Calculated properties

The reaction O-H* + HfCl4 → O-HfCl3* + HCl at a full inhibitor layer of 1,3-dimethylimidazol-2-ylidene (bound by IMe + H* → C5H9N2*; 0.8 per nm²) on amorphous HfO$_{2}$ surface bearing 6.7 OH groups per nm² (1.19 nm² cell, gas at 10 Pa) was studied in transition-state theory on optB88-vdW//r2SCAN+rVV10 (remark: not checked against measurements; from a constrained structure, not a true saddle; one patch of a glass that a learned potential made; the products lie above the transition state; with estimated vibrations), where its Arrhenius activation energy referenced to the adsorbed state at 250 °C equals 1.38 eV, its log10(k/s⁻¹) from the adsorbed state at 250 °C equals -0.2 and its log10 of the reactive uptake coefficient at 250 °C equals 0.0.